DFT results

CrWO4 (Cmmm)
functional: r2SCAN+U
average linear TEC at T = 200 K: 2.4 10⁻⁶/K
average linear TEC at room temperature: 3.6 10⁻⁶/K
average linear TEC at T = 400 K: 4.4 10⁻⁶/K
average linear TEC at T = 500 K: 4.8 10⁻⁶/K
average linear TEC at T = 700 K: 5.2 10⁻⁶/K
average linear TEC at T = 1000 K: 5.5 10⁻⁶/K

Pr2SnS5 (Pbam), at 300 K
functional: r2SCAN
κ_L along a: 1.4 W m⁻¹ K⁻¹
κ_lat (b axis): 1.9 W m⁻¹ K⁻¹
LTC along the c-axis: 3.2 W m⁻¹ K⁻¹

K(NH3)2NH2 (C2221)
functional: r2SCAN+rVV10
averaged K self-IFC: 45 N/m
averaged N self-IFC: 651 N/m
averaged H self-IFC: 254 N/m

stannite CuZn2GaSe4 (I-42m)
functional: r2SCAN
remark: signs depend on the cell's orientation
piezoelectric stress coefficient e14: 0.00 C m⁻²
piezoelectric stress coefficient e36: -0.01 C m⁻²